Simulation summary

Crystal; Space group; System; Functional; Remark; Formation energy per atom [eV atom⁻¹]; measured
Co₂PdSi₂; No. 127; -; GGA-PBEsol; -; -0.62; -
Ba2PtCu; P21/m; -; OFR2; -; -0.45; -
Ti₂MoCo; No. 225; -; OFR2; -; -0.26; -
Co₃Pt₃Cu; No. 8; -; GGA-PBEsol; -; -0.02; -
C₃H₃BrN₂S₃; No. 11; -; r²SCAN+D3(BJ); -; 0.11; -
RhMn₃Ag₂; No. 38; -; PET-OMat-S (machine-learned potential); not the ground state; 0.21; -
La2CdS4; Fd-3m; -; SevenNet-0 (machine-learned potential); -; -1.66; -
magnesium indium oxide; No. 64; -; SevenNet-0+D3(BJ) (machine-learned potential); -; -1.88; -
Fe₂MnNi; No. 225; -; MS-PBEl; -; 0.13; -
Sc₃As₂Te; No. 164; -; HSE; doubtful: it includes the strain energy of another functional's geometry; -1.56; -
Cs₃CrO₈; No. 121; -; vdW-DF2; -; -1.42; -
UAgCu4; F-43m; -; GGA-PBEsol; not the ground state; 0.13; -
LaFe₃O₄; No. 223; -; r²SCAN; -; -1.81; -
alpha-tungsten carbide; -; -; BLYP; -; -0.20; formation enthalpy = -9.67 kcal/mol (α, 298.15 K)
MgZnSc4Se8; F-43m; -; r²SCAN; -; -1.74; -
BaHSeBr; P63mc; -; revTPSS; -; -1.38; -
SiSn; Fm-3m; -; r²SCAN; -; 0.43; -
CO2; Pnma; started as Pnma; r²SCAN+D3(BJ); -; -1.40; -
HfCuGa; No. 189; -; MACE-MPA-0 (machine-learned potential); -; -0.38; -
IrIn₄; No. 229; -; PET-OMat-S (machine-learned potential); -; -0.03; -
Mg₂CoZn₃; No. 166; -; HSE; -; 0.00; -
BaYFe₂O₅; No. 123; -; r²SCAN; not the ground state; -2.52; -
KTaN₂; No. 227; -; HSE; -; -0.90; -
Hf2V2SiGe; Cmmm; -; MS1; doubtful: it includes the strain energy of another functional's geometry; -0.68; -